Computed values

Compound  Case  Theory  Remark  Result
InGaZnO4 in a low-density amorphous state at 4.75 g/cm³  Ga atom (bonded to 4 O; 2.68 Å from the defect) at interstitial H (charge -1; as H on metal; nearest metals In at 1.8 Å, Ga at 2.7 Å, Zn at 2.8 Å, Ga at 3.1 Å and In at 3.3 Å)  r2SCAN  such values missed their lab check; a learned potential made the glass; usually not the lowest form at this charge  ⁷¹Ga QCC (C_Q) -14.4 MHz; quadrupolar asymmetry parameter ηQ 0.12
amorphous Ga2O3  Ga atom (bonded to 5 O; 3.40 Å from the defect) at interstitial H (charge +1; as a hydroxyl; nearest metals Ga at 2.4 Å, Ga at 2.5 Å, Ga at 2.7 Å, Ga at 3.1 Å and Ga at 3.3 Å)  r2SCAN  such values missed their lab check; a learned potential made the glass; includes a lasting rearrangement of the glass  ⁷¹Ga QCC (C_Q) 17.7 MHz; quadrupolar asymmetry parameter ηQ 0.65
a-InGaZnO (In:Ga:Zn = 1:3:2)  Ga atom (bonded to 4 O; 2.97 Å from the defect) at interstitial H (charge +1; as a hydroxyl; nearest metals Zn at 2.5 Å, In at 2.5 Å, Ga at 2.5 Å, Zn at 2.6 Å and In at 2.7 Å)  HSE06 on r2SCAN geometries  such values missed their lab check; a learned potential made the glass  ⁷¹Ga QCC (C_Q) 27.3 MHz